Ba4ZnAg2Al [No. 5]
functional: r²SCAN
density: 4.889 g/cm³
mean distance to the nearest neighbour: 3.053 Å
lattice constant a: 9.635 Å
lattice constant b: 23.71 Å
lattice constant c: 7.010 Å
β of the conventional cell: 133.3 °

HfZrNb2Ga2 [P4/nmm]
functional: r²SCAN
density: 8.845 g/cm³
mean distance to the nearest neighbour: 2.769 Å
lattice constant a: 3.845 Å
lattice constant c: 15.11 Å

Cd2MnReO6 [Fm-3m]
functional: GGA-PBEsol
remark: doubtful
density: 8.257 g/cm³
mean distance to the nearest neighbour: 2.074 Å
lattice constant a: 7.675 Å
mean distance from the Cd site to its 12 nearest neighbours: 2.713 Å

C4H15B11Br6Pb [No. 2]
functional: HSE06+D3
density: 2.781 g/cm³
mean distance to the nearest neighbour: 1.392 Å
lattice constant a: 7.683 Å
lattice constant b: 10.86 Å
lattice constant c: 13.20 Å
mean distance from the Pb site to its 3 nearest neighbours: 2.197 Å

LaCoInGaBi [No. 2], P-1 ordered phase
functional: r²SCAN
density: 8.066 g/cm³
mean distance to the nearest neighbour: 2.597 Å
lattice constant a: 6.835 Å
lattice constant b: 6.837 Å
lattice constant c: 8.861 Å

Bi2S3O10 [No. 15]
functional: r²SCAN
density: 5.382 g/cm³
mean distance to the nearest neighbour: 1.614 Å
lattice constant a: 15.83 Å
lattice constant b: 7.296 Å
lattice constant c: 7.921 Å
β of the conventional cell: 114.5 °

La3Fe2N6 [No. 139]
functional: r²SCAN
density: 6.823 g/cm³
mean distance to the nearest neighbour: 2.071 Å
lattice constant a: 3.868 Å
lattice constant c: 19.92 Å
mean distance from the Fe site to its 5 nearest neighbours: 1.931 Å

Fe3Au8 [No. 12], spins antiparallel between neighbouring (010) planes
functional: r²SCAN
density: 16.03 g/cm³
mean distance to the nearest neighbour: 2.754 Å

Ba4AgAu2Bi [No. 160], R3m site ordering, fraction of unlike pairs = 25%
functional: r²SCAN
density: 7.458 g/cm³
mean distance to the nearest neighbour: 3.436 Å
lattice constant a: 5.729 Å
lattice constant c: 59.23 Å

CGeSi3 [C2/m]
functional: r²SCAN
density: 3.426 g/cm³
mean distance to the nearest neighbour: 2.059 Å
lattice constant a: 11.81 Å
lattice constant b: 3.544 Å
lattice constant c: 8.935 Å
β of the conventional cell: 118.8 °

CuGe2O5 [No. 2]
functional: r²SCAN
density: 5.798 g/cm³
mean distance to the nearest neighbour: 1.813 Å
lattice constant a: 5.135 Å
lattice constant b: 5.361 Å
lattice constant c: 6.993 Å
mean distance from the Cu site to its 8 nearest neighbours: 2.373 Å

Tl6WO12 [R-3]
functional: HSE06
density: 10.37 g/cm³
mean distance to the nearest neighbour: 2.042 Å
lattice constant a: 9.734 Å
lattice constant c: 9.378 Å
mean distance from the Tl site to its 7 nearest neighbours: 2.359 Å

PbWF6 [R-3]
functional: GGA-PBEsol
density: 5.948 g/cm³
mean distance to the nearest neighbour: 2.019 Å
lattice constant a: 5.471 Å
lattice constant c: 16.32 Å
mean distance from the W site to its 6 nearest neighbours: 1.953 Å

Ru7Al2 [P-3m1]
functional: GGA-PBEsol
density: 10.36 g/cm³
mean distance to the nearest neighbour: 2.528 Å
lattice constant a: 4.253 Å
lattice constant c: 7.796 Å
mean distance from the Ru site to its first shell of neighbours: 2.698 Å

UCo2Ni2In [No. 6]
functional: r²SCAN
density: 11.82 g/cm³
mean distance to the nearest neighbour: 2.546 Å
lattice constant a: 4.890 Å
lattice constant b: 4.889 Å
lattice constant c: 6.909 Å
β of the conventional cell: 91.18 °

WAlO4 [No. 113]
functional: r²SCAN
density: 7.517 g/cm³
mean distance to the nearest neighbour: 1.919 Å
measured: WAlO4 (C2/m): density = 7.69 g/cm³ (single crystal)